- Rb2SiOS2 (C2/m): HSE06 hybrid DFT calculated direct gap E_g^dir 4.63 eV, bandgap calculated with spin–orbit coupling (SOC) 4.58 eV
- Nb₃O₇Cl (#62): r2SCAN meta-GGA calculated direct gap E_g^dir 2.52 eV
- Cs₂Li₂UTe₄ (cesium lithium uranium telluride) (#12): HSE06 hybrid DFT calculated direct gap E_g^dir 2.02 eV
- ordered SrSe₀.₇₅S₀.₂₅ (#123): r2SCAN+rVV10 calculated direct gap E_g^dir 2.61 eV
- Na₃Sn₂TaSe₆ (sodium tin tantalum selenide) (#12): HSE06 hybrid DFT calculated direct gap E_g^dir 0.63 eV, bandgap calculated with spin–orbit coupling (SOC) 0.55 eV, calculated smallest direct gap including spin–orbit coupling (SOC) 0.59 eV
- NpTl₂O₂Cl₄ (#12): r2SCAN+U calculated direct gap E_g^dir 1.91 eV, bandgap calculated with spin–orbit coupling (SOC) 1.52 eV
- C₁₀H₄Cl₆N₂ (#15): HSE06 hybrid DFT calculated direct gap E_g^dir 4.09 eV, bandgap calculated with spin–orbit coupling (SOC) 4.09 eV
- Pb2Mo(PO4)(P2O7) (P21/c): HSE06 hybrid DFT calculated direct gap E_g^dir 4.00 eV